DFT results

Compound & Space group & Case & Method & Bader charge of the F atom in charge state +1 [e] \\
\hline
cubic Dy₂O₃ & Ia3̄ & fluorine at an interstitial site & DFT (r2SCAN) & -0.83 \\